Calculated properties

ordered In₀.₂₅Al₀.₇₅N (space group Pm, no. 6) by HSE06 → calculated widest band gap in the vicinity of the Fermi level 3.517 eV, calculated gap between the highest occupied and lowest unoccupied levels 3.517 eV